Computed values

ordered In0.5Ga0.5N, thin (11-20)-oriented layer, ~8 Å thick, indexed on the ordered crystal's axes, outermost In replaced by As by PBE0@PBE -> electron affinity 3.31 eV